DFT results

| Formula | Symmetry | Functional | Energy per atom referenced to the P6/mmm structure [meV atom⁻¹] |
|---|---|---|---|
| Nb | Fm-3m | PET-OMat-S (machine-learned potential) | 96.50 |